With PET-OMat-S (machine-learned potential), we obtain for Nb3C2As (P63/mmc) an elastic modulus C44 of 153.7 GPa, a ν_VRH of 0.271, a polycrystalline longitudinal sound velocity of 6.982 km s⁻¹, an aggregate shear-wave velocity VS of 3.911 km s⁻¹ and a Debye temperature from elastic constants of 544.3 K.
Calculations on cubic Zr₂MoAu intermetallic (Fm3̄m) ((001) biaxial strain, ε = +2%) with EAM (force field) (remark: without LO-TO splitting) yield a highest Γ-point phonon frequency of 186 cm^-1.
With r²SCAN+rVV10, we obtain for rhombohedral SrNiAgGa intermetallic (R3m) (cell parameters taken from SrNiCuGa) a D(E) averaged from about 0.2 eV below to about 0.2 eV above EF of 0.506 states/eV per atom and an average band velocity magnitude at EF of 6.173 10⁵ m/s.
With rSCAN, we obtain for FeGaPb (F-43m) (remark: not the ground state) a D(E) averaged from about 0.2 eV below to about 0.2 eV above EF of 0.605 states/eV per atom, an average band velocity magnitude at EF of 6.599 10⁵ m/s, a spin polarisation in the vicinity of the Fermi level of -39.54 % and a highest spin magnetic moment among all atomic sites of 2.445 μ_B.